First-principles data

Mn2Na2NiO6 [R3], in the NiAg2Mn2O6 lattice; DFT (PBEsol) (remark: doubtful); hole mass (harmonic mean over directions): 5.774 m_e
CdAl2O4 (cadmium aluminate) [R3m]; DFT (r2SCAN); hole mass (harmonic mean over directions): 4.615 m_e
CdF4Pb [P4/mmm], at 5 GPa; DFT (PBEsol); hole mass (harmonic mean over directions): 2.151 m_e
rhombohedral Se [R-3], at 3 GPa; DFT (LDA); hole mass (harmonic mean over directions): 1.690 m_e [experimental value: Se (trigonal, P3121) at ambient pressure: hole mass 1.4 m_e (density-of-states)]
Cu2MnI4 [Fmm2]; DFT (PBEsol) (remark: doubtful); hole mass (harmonic mean over directions): 0.686 m_e
Ga2Te5 [Cmc21]; rev-vdW-DF2 (remark: doubtful); hole mass (harmonic mean over directions): 0.302 m_e
Mg3N2 (magnesium nitride) [P-3m1], ε_biax = +1.5% in the (11-20) plane; BLYP; hole mass (harmonic mean over directions): 0.405 m_e; energy relative to the unstrained cell: 3.044 meV/atom; mean in-plane stress, positive in tension: 2.666 GPa
Ga4InPSb4 [I-4]; mBJ; hole mass (harmonic mean over directions): 0.137 m_e
Li2BaSiO4 (lithium barium orthosilicate) [I-42m], ε_biax = +1% in the (100) plane; hybrid DFT (HSE06) (remark: doubtful); hole mass (harmonic mean over directions): 1.202 m_e
AlGa7Se5Te3 [P3m1]; TASK; hole mass (harmonic mean over directions): 0.500 m_e
CuAlTe2 (copper aluminum ditelluride) [P42/m]; HLE17; hole mass (harmonic mean over directions): 0.975 m_e
C16H4F6P2Se2 [P-1], at 1.5 GPa; r²SCAN+D3(BJ); hole mass (harmonic mean over directions): 1.903 m_e
Al2GaN4Sc [Cmmm]; DFT (r2SCAN); hole mass (harmonic mean over directions): 0.601 m_e
K2LiRb3Sb2 [R-3m]; WC (remark: doubtful); hole mass (harmonic mean over directions): 1.248 m_e
Ge2SbScTe5 [P3m1], at 1 GPa; TASK; hole mass (harmonic mean over directions): 0.057 m_e
C30H18 [P21/c]; r²SCAN+D3(BJ) (remark: doubtful); hole mass (harmonic mean over directions): 1.368 m_e